| Formula | Case | Method | Result |
|---|---|---|---|
| gaseous AlH2Br | - | ωB97X-D3(BJ) | dipole moment 1.27 D |
| gaseous tBuNH2 | name: tert-butylamine | ωB97M-V without VV10//ωB97X-D3(BJ) | dipole moment 1.22 D; mean static electronic polarizability 9.33 Å³ |
| gaseous SiCl3 | - | PBE0-D3(BJ) | dipole moment 0.56 D; HOMO energy -7.11 eV; theoretical HOMO-LUMO gap 3.62 eV; zero-point energy 13.2 kJ/mol; standard entropy at 298 K 320 J/(mol K); harmonic wavenumber of the strongest infrared band 586 cm-1 |
| gaseous Te(OtBu)2 | - | PBE0-D3(BJ) | dipole moment 0.25 D; HOMO energy -5.79 eV; theoretical HOMO-LUMO gap 4.68 eV; zero-point energy 659.0 kJ/mol; standard entropy at 298 K 501 J/(mol K); harmonic wavenumber of the strongest infrared band 1201 cm-1 |
| gaseous Bi(tBu)Cl2 | - | PBE0-D3(BJ) | dipole moment 4.10 D; HOMO energy -7.03 eV; theoretical HOMO-LUMO gap 5.21 eV; zero-point energy 322.4 kJ/mol; standard entropy at 298 K 435 J/(mol K); harmonic wavenumber of the strongest infrared band 3015 cm-1 |
| gaseous Mo(O)HF2 | - | PBE0-D3(BJ) | dipole moment 0.33 D; HOMO energy -7.59 eV; theoretical HOMO-LUMO gap 4.29 eV; zero-point energy 36.8 kJ/mol; standard entropy at 298 K 321 J/(mol K); harmonic wavenumber of the strongest infrared band 683 cm-1 |
| gaseous NbCl4(SH) | - | PBE0-D3(BJ) | dipole moment 0.64 D; HOMO energy -8.36 eV; theoretical HOMO-LUMO gap 4.19 eV; zero-point energy 40.5 kJ/mol; standard entropy at 298 K 414 J/(mol K); harmonic wavenumber of the strongest infrared band 402 cm-1 |
| an isolated pair of neutral Se and Lu atoms | lowest electronic state found, positive if the Lu end is positive | scalar-relativistic r2SCAN | dipole moment (0.8 Å apart) 2.44 D; dipole moment (0.9 Å apart) -0.32 D; dipole moment (1 Å apart) 0.26 D; dipole moment (1.1 Å apart) 0.59 D; dipole moment (1.2 Å apart) -1.40 D; dipole moment (1.3 Å apart) -1.50 D |
| isolated neutral Br–La diatomic system | lowest-lying state found, taken as positive with the positive pole at La | scalar-relativistic r2SCAN | dipole moment (0.7 Å apart) 0.24 D; dipole moment (0.8 Å apart) 1.12 D; dipole moment (0.9 Å apart) 1.92 D; dipole moment (1 Å apart) 2.23 D; dipole moment (1.1 Å apart) 2.11 D; dipole moment (1.2 Å apart) 1.00 D |
| gaseous AlCl2(NCO) | name: dichloro(isocyanato)aluminium | ωB97M-V without VV10//ωB97X-D3(BJ) | dipole moment 0.84 D |
| gaseous Ru(C7H4BrO2)(acac)2 (C7H4BrO2 has SMILES O=c1ccc(Br)ccc1[O-]) | from the crystal with space group P21, 2 formula units per primitive cell | rev-vdW-DF2 | dipole moment 3.54 D; mean Ru-O bond length 2.003 Å |
| isolated neutral Cs–Hf diatomic system | lowest-lying state found, taken as positive with the positive pole at Hf | scalar-relativistic r2SCAN | dipole moment (0.9 Å apart) -5.15 D; dipole moment (1 Å apart) -4.04 D; dipole moment (1.1 Å apart) -2.77 D; dipole moment (1.2 Å apart) -1.84 D; dipole moment (1.3 Å apart) -0.93 D; dipole moment (1.4 Å apart) -0.69 D |
| gaseous RuF(CO)4 | name: tetracarbonylfluororuthenium | ωB97M-V without VV10//ωB97X-D3(BJ) | dipole moment 2.99 D |
| gaseous SiI(NMe2)3 | name: tris(dimethylamino)iodosilane | ωB97M-V without VV10//ωB97X-D3(BJ) | dipole moment 2.91 D |
| an isolated pair of neutral H and P atoms | lowest electronic state found, positive if the P end is positive | scalar-relativistic r2SCAN | dipole moment (0.25 Å apart) -0.70 D; dipole moment (0.3 Å apart) -0.64 D; dipole moment (0.35 Å apart) -0.63 D; dipole moment (0.4 Å apart) -0.67 D; dipole moment (0.45 Å apart) -0.75 D; dipole moment (0.5 Å apart) -0.83 D |
| gaseous Zr(NMe2)3(NEtMe) | - | PBE0-D3(BJ) | dipole moment 0.37 D; HOMO energy -5.70 eV; theoretical HOMO-LUMO gap 5.41 eV; zero-point energy 926.7 kJ/mol; standard entropy at 298 K 651 J/(mol K); harmonic wavenumber of the strongest infrared band 2959 cm-1 |